First-principles data

When Si-site Mg (Mg_Si) in 4H-silicon carbide [P6₃mc] (4H polytype, charge 0, spin 1, on the quasi-cubic site of Si, about Cs symmetry, nucleus: Si with 4 C at 1.85 to 1.90 Å, 3.76 Å from the atom with the most spin, mean of 2 alike) is calculated with PBEsol on HSE06 geometries, the ∫(ρ↑ − ρ↓) dV over the atom's Voronoi cell is 0.011 electrons.
When N on O's site next to interstitial H in alpha-quartz SiO2 [P3221] (charge -1, spin 1/2, about C1 symmetry, nucleus: Si with 4 O at 1.66 to 1.70 Å, 2.29 Å from the atom with the most spin) is calculated with r2SCAN on HSE06 geometries (remark: this charge is never the stable one), the ∫(ρ↑ − ρ↓) dV over the atom's Voronoi cell is 0.260 electrons.
When Si-site Zn (Zn_Si) in β-silicon nitride (charge -1, spin 1/2, about Cs symmetry, nucleus: Si with 4 N at 1.73 to 1.74 Å, 3.33 Å from the atom with the most spin, mean of 2 alike) is calculated with DFT-HSE06, the ∫(ρ↑ − ρ↓) dV over the atom's Voronoi cell is -0.001 electrons and the spin-up minus spin-down p occupation in the atom's PAW sphere is -0.001 electrons.
When the Ir interstitial (Irᵢ) in diamond cubic silicon [Fd3̄m] (charge 0, spin 1/2, about Cs symmetry, nucleus: Si with 4 Si at 2.33 to 2.37 Å, 2.33 Å from the atom with the most spin) is calculated with r2SCAN on HSE06 geometries, the ∫(ρ↑ − ρ↓) dV over the atom's Voronoi cell is 0.007 electrons.